Simulation summary

crystal & case & theory & nearest-neighbour Ga–S distance, charge state 0 [Å] & Ga off-site displacement, q = 0 [Å] & nearest-neighbour Ga–S distance, charge state -2 [Å] & Ga off-site displacement, q = -2 [Å] \\
\hline
2H-moly disulfide & Ga atom occupying a Mo lattice site & HSE06 & 2.43 & 0.04 & 2.40 & 0.04 \\